Simulation summary

Within r2SCAN+U, Mg3 Ni1 O4 (space group Pm-3m) (remark: without scattering by spins) is found to have a κ_l,avg (300 K, isotopically pure, BTE, r²SCAN+U) of 40.23 W/(m K).

Within r2SCAN+U+rVV10, Co1 Mo1 O6 Te1 (space group P2_12_12) (remark: without scattering by spins) is found to have a κ_l,avg (300 K, isotopically pure, BTE, r²SCAN+U) of 2.62 W/(m K) and a lattice thermal conductivity along the most conductive direction at 300 K (BTE, r2SCAN+U) of 3.55 W/(m K).

Within r2SCAN+U, Ba6 Fe4 O15 Y2 (space group P2/c) (remark: without scattering by spins) is found to have a κ_l,avg (300 K, isotopically pure, BTE, r²SCAN+U) of 1.43 W/(m K).

Within r2SCAN+U, Mg1 O7 V3 (space group Pnma) (remark: without scattering by spins) is found to have a κ_l,avg (300 K, isotopically pure, BTE, r²SCAN+U) of 2.38 W/(m K).